Simulation summary

| crystal | space group | case | functional | result | experiment |
|---|---|---|---|---|---|
| NiFe | C2/m | - | rSCAN | mean density of states in a window of roughly ±0.2 eV centred on E<sub>F</sub> 0.799 states/eV per atom; average Fermi velocity 3.355 10⁵ m/s; spin polarization near the Fermi level -66.37 %; maximum local spin moment 2.908 μ_B | Fe0.5Ni0.5 (alloy, Fm-3m): ordered moment = 2.6 μB (for Fe, neutron diffraction and magnetometry) |
| ThCr2Si2-type SrPd<sub>2</sub>Sb<sub>2</sub> | - | (001) in-plane biaxial strain of +1.5%, no out-of-plane cell relaxation | DFT (PBEsol) | mean density of states in a window of roughly ±0.2 eV centred on E<sub>F</sub> 0.381 states/eV per atom; strain-induced change in total energy 5.521 meV atom⁻¹; ⟨σ<sub>∥</sub>⟩ (tension positive) 2.421 GPa | - |
| NbAsI | P3m1 | - | DFT-LDA | mean density of states in a window of roughly ±0.2 eV centred on E<sub>F</sub> 0.787 states/eV per atom; average Fermi velocity 3.568 10⁵ m/s | - |
| RbC<sub>8</sub> (rubidium graphite) | P6/mmm | (0001) plane strained biaxially by -2% | DFT (PBE) | mean density of states in a window of roughly ±0.2 eV centred on E<sub>F</sub> 0.227 states/eV per atom; ⟨σ<sub>∥</sub>⟩ (tension positive) -13.24 GPa | - |